PbGe (No. 119); rSCAN; density of electronic states g(E) within roughly 0.2 eV on either side of the Fermi level 0.504 states/eV per atom; mean Fermi velocity ⟨v$_{F}$⟩ 11.76 10⁵ m/s
Rb5Cd2As3 (I4/mmm); PBEsol; ΔE$_{f}$ -0.17 eV/atom